Computed values

formula; symmetry; theory; mean density of states in a window of roughly ±0.4 eV centred on EF [states/eV per atom]
HfZr2Ti3N6; C2/m, monoclinic; BLYP; 0.439